First-principles data

Within r2SCAN ΔSCF, a Ti atom (bonded to 5 N at 2.04 to 2.33 Å, 1 O at 2.12 Å and 1 Cl at 2.48 Å; bonded to the added Cl; in the electrode's outer plane) at interstitial Cl (2.3 Å into the monoclinic ZrO2(010) from the electrode's outer plane) in a stack of stack of ZrO$_2$ (monoclinic, (010) orientation) between TiN(001) electrodes with its oxygen content raised by 5.5 atoms/nm² (remark: atoms' shifts narrowly missed their lab check; one small model of the interface) is found to have a Ti 2p3/2 XPS peak position in binding energy (E$_F$ = 0, calibrated to one measured peak) of 455.98 eV and a Ti 2p binding energy shift with respect to the average peak position within the electrode without the defect of 0.93 eV. Within r2SCAN ΔSCF on r2SCAN+rVV10 geometries, a surface Ti atom (bonded to 5 N, and to O of the adsorbate; level with the adsorbate-free surface's top heavy atom; one of 2 alike) beside reacted BuPO3H2 (split into C4H10O3P (on Ti) and H (on Ti)) on pristine TiN(100) (adsorbed at an areal density of 0.56/nm²) (remark: its lab check passed, but had no case like this; its calibration, in a metal, may not carry over; other products may be lower) is found to have a BE(Ti 2p3/2) relative to the Fermi edge with single-line experimental calibration of 455.26 eV. Within r2SCAN ΔSCF on r2SCAN+rVV10 geometries, a Ti atom (in Cl3Ti; bonded to 3 Cl, and to 3 Ir of the surface) of the adsorbed product of the step TiCl4 → TiCl3* + Cl* on pristine Ir(111) (adsorbed at an areal density of 0.98/nm²) (remark: its lab check passed, but had no case like this; its calibration, in a metal, may not carry over; the product may have lower forms; less sure for a transition metal in a compound) is found to have a BE(Ti 2p3/2) relative to the Fermi edge with single-line experimental calibration of 455.19 eV. A surface Ti atom (bonded to 8 Si, and to F of the adsorbate; 0.1 Å above the adsorbate-free surface's top heavy atom) beside reacted CF2 (split into CF (on Si and Ti) and F (on Ti)) on bare, unpassivated (001) surface of the C54 polymorph of TiSi$_2$ (adsorbed at an areal density of 0.64/nm²) was studied in RPBE ΔSCF on r2SCAN+rVV10 geometries (remark: its lab check passed, but had no case like this; the thin slab distorts; the surface is metastable, as it has a lower form; its calibration, in a metal, may not carry over; other products may be lower), where its BE(Ti 2p3/2) relative to the Fermi edge with single-line experimental calibration equals 454.53 eV. A surface Ti atom (bonded to 5 O, and to I of the adsorbate; 0.8 Å below the adsorbate-free surface's top heavy atom; one of 2 alike) beside intact adsorbed SiH2I2 on bare TiO$_2$ anatase (101) surface (adsorbed at an areal density of 0.86/nm²) was studied in PBEsol ΔSCF on r2SCAN+rVV10 geometries (remark: its lab check passed, but had no case like this; its calibration, in a metal, may not carry over; at best metastable, as a reacted form is lower; less sure for a transition metal in a compound), where its E$_B$(Ti 2p3/2) (adsorbate-free surface E$_{vac}$ = 0, calibrated to one experimental line) equals 462.84 eV. A Ti atom (bonded to 4 O, and to O of the surface) of intact adsorbed Ti(OiPr)4 on amorphous Al$_2$O$_3$ surface at a coverage of 7.2 OH per nm² (adsorbed at an areal density of 0.45/nm²) was studied in HSE06 ΔSCF on r2SCAN+rVV10 geometries (remark: its lab check passed, but had no case like this; one small patch, and a learned potential made the glass; the surface is metastable, as it has a lower form; its calibration, in a metal, may not carry over; a bond of the surface opens; less sure, as electrons probably drifted into a level that the hole pulls down; less sure for a transition metal in a compound), where its E$_B$(Ti 2p3/2) (adsorbate-free surface E$_{vac}$ = 0, calibrated to one experimental line) equals 463.42 eV. Within PBEsol ΔSCF on r2SCAN+rVV10 geometries, a Ti atom (in Cl3Ti; bonded to 3 Cl, and to O and F of the surface) of reacted TiCl4 (split into Cl3Ti (on F, O and Zn) and Cl (on Zn)) on fluorinated wurtzite ZnO(10$\bar{1}$0) (F coverage 11.9 nm⁻²) (adsorbed at an areal density of 0.75/nm²) (remark: its lab check passed, but had no case like this; the surface is metastable, as it has a lower form; its calibration, in a metal, may not carry over; other products may be lower; less sure, as electrons probably drifted into a level that the hole pulls down; less sure for a transition metal in a compound) is found to have an E$_B$(Ti 2p3/2) (adsorbate-free surface E$_{vac}$ = 0, calibrated to one experimental line) of 464.31 eV. A Ti atom (in C6H18N3Ti; bonded to 3 N, and to Si of the surface) of the adsorbed product of the step Si-H* + Ti(NMe2)4 → Si-Ti(NMe2)3* + HNMe2 on H/Si$_{0.5}$Ge$_{0.5}$(100)-(2×1) with two H per dimer, one on each atom (adsorbed at an areal density of 0.82/nm²) was studied in r2SCAN ΔSCF on r2SCAN+rVV10 geometries (remark: its lab check passed, but had no case like this; one random arrangement of the alloy; its calibration, in a metal, may not carry over; the product may have lower forms; less sure for a transition metal in a compound), where its E$_B$(Ti 2p3/2) (adsorbate-free surface E$_{vac}$ = 0, calibrated to one experimental line) equals 460.21 eV. Within PBEsol ΔSCF on r2SCAN+rVV10 geometries, a Ti atom (in Cl3Ti; bonded to 3 Cl, and to 2 Co of the surface) of the adsorbed product of the step TiCl4 → TiCl3* + Cl* on pristine Co(0001) (adsorbed at an areal density of 1.19/nm²) (remark: its lab check passed, but had no case like this; its calibration, in a metal, may not carry over; the product may have lower forms; about the mean of a spin-split line; less sure for a transition metal in a compound) is found to have a BE(Ti 2p3/2) relative to the Fermi edge with single-line experimental calibration of 454.73 eV. A Ti atom (in Cl3Ti; bonded to 3 Cl, and to 2 O of the surface) of the adsorbed product of the step TiCl4 → TiCl3* + Cl* on pristine MgO(100) (adsorbed at an areal density of 0.71/nm²) was studied in r2SCAN ΔSCF on r2SCAN+rVV10 geometries (remark: its lab check passed, but had no case like this; its calibration, in a metal, may not carry over; the product may have lower forms; less sure, as electrons probably drifted into a level that the hole pulls down; less sure for a transition metal in a compound), where its E$_B$(Ti 2p3/2) (adsorbate-free surface E$_{vac}$ = 0, calibrated to one experimental line) equals 461.69 eV. Within PBEsol ΔSCF on r2SCAN+rVV10 geometries, a Ti atom (bonded to 4 Cl, and to Ge of the surface) of intact adsorbed TiCl4 on bare Ge(100) in the p(2×2) buckled-dimer reconstruction (adsorbed at an areal density of 0.78/nm²) (remark: its lab check passed, but had no case like this; its calibration, in a metal, may not carry over; less sure, as electrons probably drifted into a level that the hole pulls down; less sure for a transition metal in a compound) is found to have an E$_B$(Ti 2p3/2) (adsorbate-free surface E$_{vac}$ = 0, calibrated to one experimental line) of 460.68 eV. Within LAK ΔSCF on r2SCAN geometries, a Ti atom (bonded to 1 C at 2.12 Å, 4 Al at 2.80 to 3.05 Å and 4 Ti at 2.90 to 2.93 Å; 2.1 Å from the defect's centre; 4.1 Å into the electrode from the electrode's outer plane) at a C vacancy (2.0 Å into the electrode from the electrode's outer plane) in a stack of Ti$_3$AlC(001)/amorphous HfO$_2$/Ti$_3$AlC(001) (remark: atoms' shifts narrowly missed their lab check; one small model of the interface; the stack's own moments are left out) is found to have a Ti 2p3/2 XPS peak position in binding energy (E$_F$ = 0, calibrated to one measured peak) of 453.98 eV and a Ti 2p binding energy shift with respect to the average peak position within the electrode without the defect of -0.19 eV. A Ti atom (bonded to 5 N at 1.99 to 2.16 Å and 1 F at 2.25 Å; bonded to the added F; in the electrode's outer plane against the amorphous HfO2) at F on O's site (2.1 Å into the amorphous HfO2 from the electrode's outer plane) in a stack of a-HfO$_2$ and a-SiO$_2$ between two TiN(001) electrodes (+1.7 O/nm²) was studied in PBEsol ΔSCF on r2SCAN geometries (remark: atoms' shifts narrowly missed their lab check; one small model of the interface; the stack has a lower, rebuilt form), where its Ti 2p3/2 XPS peak position in binding energy (E$_F$ = 0, calibrated to one measured peak) equals 455.62 eV, its Ti 2p binding energy shift with respect to the average peak position within the electrode without the defect equals 0.05 eV, its initial-state contribution to the Ti 2p core-level shift relative to the mean line position inside the electrode without the defect equals 0.07 eV and its ΔE$_B$(Ti 2p), final-state component, with zero at the mean line inside the electrode of the defect-free stack equals -0.02 eV. Within PBEsol ΔSCF on r2SCAN+rVV10 geometries, a surface Ti atom (bonded to H and 9 Ti; level with the adsorbate-free surface's top heavy atom; one of 2 alike) beside reacted MeOH (split into CH3O (on Ti) and H (on Ti)) on bare Ti(0001) (coverage 0.84 per nm²) (remark: its lab check passed, but had no case like this; other products may be lower) is found to have a BE(Ti 2p3/2) relative to the Fermi edge with single-line experimental calibration of 453.69 eV and a Ti 2p3/2 BE shift from the substrate signal of -0.05 eV.